{"formula": "ZrTi2B6", "sg": "R-3m", "xc": "DFT-PBEsol", "B_0 [GPa]": 257}
{"formula": "MgCd2Te3", "sg": "P3m1", "xc": "DFT-PBEsol", "volume per atom [A^3/atom]": 33.9}
{"formula": "Al3N2As", "sg": "P3m1, No. 156", "xc": "DFT-PBE", "average DOS within approximately ±0.2 eV of the Fermi level [states/eV per atom]": 0.183}
{"formula": "ScNi2Si2", "sg": "I4/mmm, No. 139", "xc": "DFT (LDA)", "ΔE_f [eV atom⁻¹]": -0.88}